Calculations on paramontroseite VO2 (uniaxial strain ε = +1% along [001]) with PBEsol yield an electronic DOS in a window of about ±0.4 eV centered on the Fermi energy of 0.512 states/eV per atom, a spin polarisation near the Fermi level of 86.32 %, a max. atomic spin moment ms of 0.773 μ_B, an elastic strain energy of 0.283 meV/atom and a uniaxial stress (tension positive) of 0.803 GPa.
With BLYP, we obtain for Fe2CoMn3 (space group P2/m) (at 8 GPa) an electronic DOS in a window of about ±0.4 eV centered on the Fermi energy of 1.260 states/eV per atom and a max. atomic spin moment ms of 1.074 μ_B.
Calculations on orthorhombic TiNiSi (space group Pnma) with OFR2 yield an electronic DOS in a window of about ±0.4 eV centered on the Fermi energy of 0.521 states/eV per atom.
Calculations on Zr2Pt2Se5Te3 (space group P3m1) (biaxial ε∥ = -1.2%, (0001) plane) with r²SCAN+D3(BJ) yield an electronic DOS in a window of about ±0.4 eV centered on the Fermi energy of 0.265 states/eV per atom, an elastic strain energy of 3.238 meV/atom and a mean in-plane stress (negative in compression) of -1.749 GPa.
With rMS-RPBEl, we obtain for Fe3CoPtNi7 (space group Pmmm) (biaxial ε∥ = +1%, (001) plane) an electronic DOS in a window of about ±0.4 eV centered on the Fermi energy of 0.635 states/eV per atom, a spin polarisation near the Fermi level of -50.53 % and a max. atomic spin moment ms of 3.046 μ_B.
Calculations on MoGa12 (space group Im-3) with PBEsol yield an electronic DOS in a window of about ±0.4 eV centered on the Fermi energy of 0.322 states/eV per atom, a G_VRH of 45.88 GPa, a Young's modulus (Voigt–Reuss–Hill average) of 116.5 GPa, an elastic constant C11 of 149.5 GPa, an elastic constant C12 of 51.64 GPa and an elastic constant C44 of 43.94 GPa.
Calculations on Pt2S2SeTe (space group P21/m) (at 0.5 GPa) with LDA yield an electronic DOS in a window of about ±0.4 eV centered on the Fermi energy of 0.262 states/eV per atom.
With r2SCAN, we obtain for Sc2Ni9Ga (space group P4/mmm) an electronic DOS in a window of about ±0.4 eV centered on the Fermi energy of 0.613 states/eV per atom, a spin polarisation near the Fermi level of -54.74 % and a max. atomic spin moment ms of 0.417 μ_B.
With r²SCAN+D3(BJ), we obtain for AgIn5 (space group I4/mcm) (at 2 GPa) an electronic DOS in a window of about ±0.4 eV centered on the Fermi energy of 0.327 states/eV per atom.
Calculations on TiS2 (space group Pa-3) with rSCAN yield an electronic DOS in a window of about ±0.4 eV centered on the Fermi energy of 0.502 states/eV per atom.
Calculations on Hf3SnSe7Te (space group P3m1) (ε_biax = +2.4% in the (0001) plane, all other strains zero) with LDA (remark: doubtful: the average over energy may be far from the value at the Fermi level itself, and can even change the other way) yield an electronic DOS in a window of about ±0.4 eV centered on the Fermi energy of 0.157 states/eV per atom.
Calculations on CoPd2 (space group Pnma) with optB88-vdW yield an electronic DOS in a window of about ±0.4 eV centered on the Fermi energy of 1.170 states/eV per atom, a spin polarisation near the Fermi level of -63.90 % and a max. atomic spin moment ms of 1.921 μ_B.
With SCAN, we obtain for Sr4WSnO8 (space group P4/mmm) an electronic DOS in a window of about ±0.4 eV centered on the Fermi energy of 0.184 states/eV per atom.
With WC, we obtain for Fe2Ni9Pb (space group P4/mmm) (using the Fe2Ni9Ge cell parameters) an electronic DOS in a window of about ±0.4 eV centered on the Fermi energy of 0.797 states/eV per atom, a spin polarisation near the Fermi level of -40.72 % and a max. atomic spin moment ms of 2.798 μ_B.
Calculations on YSiGe (space group P-6m2) (P-6m2 order with 100% unlike pairs) with r²SCAN+SOC yield an electronic DOS in a window of about ±0.4 eV centered on the Fermi energy of 0.509 states/eV per atom and an energy relative to the P6/mmm ordering of 6.427 meV/atom.
Calculations on Ta3WTi2C6 (space group P-3m1) (uniaxial strain ε = +0.5% along [11-20]) with optB88-vdW yield an electronic DOS in a window of about ±0.4 eV centered on the Fermi energy of 0.335 states/eV per atom.